Calculated properties

Compound	Space group	Case	Method	Remark	Result
InNi₂CoSb	P-6m2	-	r2SCAN meta-GGA	-	electronic density of states near the Fermi level (within about 0.2 eV) 0.858 states/eV per atom
ordered CdS₀.₂Se₀.₂Te₀.₆	R3m	-	MACE-MPA-0 (machine-learned potential)	-	lowest optical phonon frequency at Γ (imaginary shown as negative) 20.63 cm-1
Cs₃SO₄H	P-43m	-	GGA-PBEsol	-	bulk elastic modulus 22 GPa
CaMg5As4	P-3m1	+1% biaxial strain in the (0001) plane	HSE06 hybrid DFT	-	calculated lowest direct band-gap energy E_dir 1.823 eV; harmonic average of the effective mass of holes over crystal directions 0.239 m_e; strain energy E_s 1.800 meV per atom; average in-plane stress (tensile positive) 1.307 GPa
Pu2Pt2In	P4/mbm	-	DFT-LDA	not the ground state	net magnetization 2.0 Bohr magnetons per atom
NiNO₂F₆	Cmmm	-	r²SCAN+D3(BJ)	-	formation energy -1.0 eV atom⁻¹
SnTi₂PbO₆	Amm2	-1.5% uniaxial strain along [100], other dimensions held	r2SCAN meta-GGA	doubtful	electron effective mass 1.25 m_e
SiSn	I-4	+0.8% biaxial strain in the (001) plane	GLLB-SC	doubtful	electron effective mass 0.28 m_e